At the EAM (force field) level, CuCoTi2 [P4mm] shows a stiffness matrix element C44 of 79.83 GPa, a ν_VRH of 0.370, a longitudinal wave speed cL in a polycrystal of 5.119 km/s, a shear sound speed (polycrystalline) of 2.325 km/s and a Debye temperature from elastic constants of 320.0 K. At the PET-OMat-S (machine-learned potential) level, chalcopyrite silver aluminum sulfide shows a stiffness matrix element C44 of 24.95 GPa, a ν_VRH of 0.359, a longitudinal wave speed cL in a polycrystal of 4.854 km/s, a shear sound speed (polycrystalline) of 2.279 km/s and a Debye temperature from elastic constants of 274.1 K. According to PET-OMat-S (machine-learned potential), NiSrGeN [P4/nmm] has a stiffness matrix element C44 of 41.53 GPa, a ν_VRH of 0.302, a longitudinal wave speed cL in a polycrystal of 5.087 km/s, a shear sound speed (polycrystalline) of 2.709 km/s and a Debye temperature from elastic constants of 352.5 K. According to PET-OMat-S (machine-learned potential), Al3Pd2Co [P4/mmm] has a stiffness matrix element C44 of 89.13 GPa, a ν_VRH of 0.337, a longitudinal wave speed cL in a polycrystal of 5.630 km/s, a shear sound speed (polycrystalline) of 2.789 km/s and a Debye temperature from elastic constants of 390.4 K. At the PET-OMat-S (machine-learned potential) level, TaW4Ir5 [P4/mmm] shows a stiffness matrix element C44 of 189.8 GPa, a ν_VRH of 0.275, a longitudinal wave speed cL in a polycrystal of 5.103 km/s, a shear sound speed (polycrystalline) of 2.842 km/s and a Debye temperature from elastic constants of 379.0 K. According to PET-OMat-S (machine-learned potential), Pd4RhY5 [P4/mmm] has a stiffness matrix element C44 of 31.50 GPa, a ν_VRH of 0.344, a longitudinal wave speed cL in a polycrystal of 4.191 km/s, a shear sound speed (polycrystalline) of 2.042 km/s and a Debye temperature from elastic constants of 245.9 K. At the EAM (force field) level, Ni4Pd4Co [I4/mmm] shows a stiffness matrix element C44 of 80.71 GPa, a maximum phonon frequency at Γ (simulation cell) of 233.1 1/cm, a ν_VRH of 0.357, a longitudinal wave speed cL in a polycrystal of 4.696 km/s, a shear sound speed (polycrystalline) of 2.211 km/s and a Debye temperature from elastic constants of 315.9 K. At the PBEsol level, AuKC2 [P4/mmm] shows a stiffness matrix element C44 of 1.56 GPa and a ν_VRH of 0.287. According to SevenNet-0 (machine-learned potential), CaPd2Sn [P63/mmc] has a stiffness matrix element C44 of 22.97 GPa, a ν_VRH of 0.340, a longitudinal wave speed cL in a polycrystal of 3.778 km/s, a shear sound speed (polycrystalline) of 1.861 km/s and a Debye temperature from elastic constants of 225.3 K. At the MACE-MPA-0 (machine-learned potential) level, Ir4Fe5 [I4/mmm] (remark: not the ground state) shows a stiffness matrix element C44 of 145.8 GPa, a ν_VRH of 0.273, a longitudinal wave speed cL in a polycrystal of 4.765 km/s, a shear sound speed (polycrystalline) of 2.662 km/s and a Debye temperature from elastic constants of 374.6 K. According to MACE-MPA-0 (machine-learned potential), Sc5C [R-3m] has a stiffness matrix element C44 of 26.26 GPa, a ν_VRH of 0.252, a longitudinal wave speed cL in a polycrystal of 5.787 km/s, a shear sound speed (polycrystalline) of 3.334 km/s and a Debye temperature from elastic constants of 398.1 K. According to r2SCAN, PbSb2O6 [P-31m] has a stiffness matrix element C44 of 41.26 GPa, a ν_VRH of 0.304, a longitudinal wave speed cL in a polycrystal of 5.011 km/s, a shear sound speed (polycrystalline) of 2.660 km/s and a Debye temperature from elastic constants of 361.2 K. At the MACE-MPA-0 (machine-learned potential) level, Mo2W4Ta3 [P-3m1] shows a stiffness matrix element C44 of 128.6 GPa, a ν_VRH of 0.342, a longitudinal wave speed cL in a polycrystal of 5.352 km/s, a shear sound speed (polycrystalline) of 2.622 km/s and a Debye temperature from elastic constants of 343.5 K. According to PET-OMAD-S (machine-learned potential), InKCs2Br4 [I4/mmm] has a stiffness matrix element C44 of 2.81 GPa, a maximum phonon frequency at Γ (simulation cell) of 103.9 1/cm, a ν_VRH of 0.323, a longitudinal wave speed cL in a polycrystal of 2.441 km/s, a shear sound speed (polycrystalline) of 1.247 km/s and a Debye temperature from elastic constants of 120.6 K. At the r2SCAN level, Mn3Nb2Ge [R-3m] (remark: doubtful) shows a stiffness matrix element C44 of 93.74 GPa and a ν_VRH of 0.189. At the MACE-MPA-0 (machine-learned potential) level, Pd5Hf3 [P4/mmm] shows a stiffness matrix element C44 of 56.23 GPa and a ν_VRH of 0.352. According to PET-MAD-S 1.6 (machine-learned potential), Pt5W [R32] has a stiffness matrix element C44 of 61.65 GPa, a ν_VRH of 0.365, a longitudinal wave speed cL in a polycrystal of 4.213 km/s, a shear sound speed (polycrystalline) of 1.941 km/s and a Debye temperature from elastic constants of 262.1 K. At the r2SCAN level, α-manganese sulfide shows a stiffness matrix element C44 of 48.01 GPa, a largest atomic spin magnetic moment of 4.503 Bohr magnetons, a ν_VRH of 0.251, a longitudinal wave speed cL in a polycrystal of 5.798 km/s, a shear sound speed (polycrystalline) of 3.343 km/s and a Debye temperature from elastic constants of 423.3 K. In the lab, it shows a C44 of 52 GPa (NaCl structure), an ordered moment of 5 μB (α, for Mn, 4.2 K) and a Debye temperature of 318 K (diffraction, neutral-atom scattering factors, X-ray Debye-Waller factors). At the PBEsol level, MgScZnIn [F-43m] shows a stiffness matrix element C44 of 51.53 GPa, a ν_VRH of 0.277, a longitudinal wave speed cL in a polycrystal of 4.573 km/s, a shear sound speed (polycrystalline) of 2.538 km/s and a Debye temperature from elastic constants of 312.9 K. According to PET-OMat-S (machine-learned potential), Ga3VTi4 [I4/mcm] has a stiffness matrix element C44 of 40.68 GPa, a ν_VRH of 0.295, a longitudinal wave speed cL in a polycrystal of 5.766 km/s, a shear sound speed (polycrystalline) of 3.111 km/s and a Debye temperature from elastic constants of 411.3 K. According to PET-OMat-S (machine-learned potential), Cu2SiSe4 [I-42m] has a stiffness matrix element C44 of 16.26 GPa, a ν_VRH of 0.360, a longitudinal wave speed cL in a polycrystal of 3.226 km/s, a shear sound speed (polycrystalline) of 1.510 km/s and a Debye temperature from elastic constants of 178.7 K. At the PET-MAD-S 1.6 (machine-learned potential) level, Au3Y2Ca2 [R-3m] shows a stiffness matrix element C44 of 27.18 GPa, a ν_VRH of 0.313, a longitudinal wave speed cL in a polycrystal of 3.286 km/s, a shear sound speed (polycrystalline) of 1.715 km/s and a Debye temperature from elastic constants of 192.1 K. At the PET-MAD-S 1.6 (machine-learned potential) level, Ca4PdAu3Al4Ge4 [R3m] shows a stiffness matrix element C44 of 28.88 GPa, a maximum phonon frequency at Γ (simulation cell) of 356.2 1/cm, a ΔH_mix relative to CaPdAlGe (R3m) and CaAuAlGe (R3m) of -3.667 meV per atom, a ν_VRH of 0.294, a longitudinal wave speed cL in a polycrystal of 4.249 km/s and a shear sound speed (polycrystalline) of 2.296 km/s. According to MACE-MPA-0 (machine-learned potential), PdNb2Zr2 [I4/mmm] has a stiffness matrix element C44 of 35.63 GPa, a ν_VRH of 0.360, a longitudinal wave speed cL in a polycrystal of 4.765 km/s, a shear sound speed (polycrystalline) of 2.227 km/s and a Debye temperature from elastic constants of 278.3 K. According to PET-MAD-S 1.6 (machine-learned potential), SnRaLi2Se4 [I-42m] has a stiffness matrix element C44 of 15.25 GPa, a ν_VRH of 0.328, a longitudinal wave speed cL in a polycrystal of 3.392 km/s, a shear sound speed (polycrystalline) of 1.717 km/s and a Debye temperature from elastic constants of 186.9 K. At the PET-OMAD-S (machine-learned potential) level, ordered Rb0.5K0.5MgSb [P4mm] shows a stiffness matrix element C44 of 10.22 GPa, a ν_VRH of 0.245, a longitudinal wave speed cL in a polycrystal of 3.318 km/s, a shear sound speed (polycrystalline) of 1.928 km/s and a Debye temperature from elastic constants of 200.3 K. At the SevenNet-0+D3(BJ) (machine-learned potential) level, ordered Zn0.5Cd0.25Hg0.25Te [I-42m] shows a stiffness matrix element C44 of 16.15 GPa, a maximum phonon frequency at Γ (simulation cell) of 168.0 1/cm, a ν_VRH of 0.388, a longitudinal wave speed cL in a polycrystal of 3.088 km/s, a shear sound speed (polycrystalline) of 1.321 km/s and a Debye temperature from elastic constants of 141.0 K. At the MACE-MPA-0 (machine-learned potential) level, AlCr3Mn2Se8 [R-3m] shows a stiffness matrix element C44 of 22.76 GPa, a ν_VRH of 0.336, a longitudinal wave speed cL in a polycrystal of 4.486 km/s, a shear sound speed (polycrystalline) of 2.230 km/s and a Debye temperature from elastic constants of 266.6 K. According to PET-MAD-S 1.6 (machine-learned potential), ordered ZrSb0.5As0.25P0.25 [P-3m1] has a stiffness matrix element C44 of 103.5 GPa, a ν_VRH of 0.274, a longitudinal wave speed cL in a polycrystal of 5.226 km/s, a shear sound speed (polycrystalline) of 2.915 km/s and a Debye temperature from elastic constants of 345.4 K. According to PET-OMAD-S (machine-learned potential), ordered MgIn4.5Ga0.5 [P4/mmm] has a stiffness matrix element C44 of 11.38 GPa and a ν_VRH of 0.411. According to r2SCAN, MnFe6Ge6 [P6/mmm] (remark: doubtful) has a stiffness matrix element C44 of 51.45 GPa, a ν_VRH of 0.256, a longitudinal wave speed cL in a polycrystal of 5.362 km/s, a shear sound speed (polycrystalline) of 3.070 km/s and a Debye temperature from elastic constants of 425.6 K. At the PET-OMat-S (machine-learned potential) level, Ce6CoSn2 [P-62m] shows a stiffness matrix element C44 of 24.24 GPa, a maximum phonon frequency at Γ (simulation cell) of 153.5 1/cm, a ν_VRH of 0.303, a longitudinal wave speed cL in a polycrystal of 2.766 km/s, a shear sound speed (polycrystalline) of 1.469 km/s and a Debye temperature from elastic constants of 163.8 K.